At the r²SCAN level, ZrGaSb (P4/nmm) shows a density of 7.18 g/cm³, an energy above competing phases of 141 meV/atom, a cohesive energy of 4.20 eV/atom and a states at Fermi level of 0.67 per eV per atom. According to r2SCAN+rVV10, tetragonal LuLa2O4I (P4/mmm, tetragonal) has a density of 6.97 g/cm³, an energy above competing phases of 142 meV/atom and a cohesive energy of 6.66 eV/atom. According to r²SCAN, Sc6Cu16Al7 (Fm-3m) has a density of 5.82 g/cm³, an energy above competing phases of -14 meV/atom, a cohesive energy of 4.25 eV/atom and a states at Fermi level of 0.39 per eV per atom. At the r²SCAN level, ThNiCu (P-6m2) shows a density of 10.50 g/cm³, an energy above competing phases of 18 meV/atom, a cohesive energy of 5.11 eV/atom and a states at Fermi level of 0.60 per eV per atom.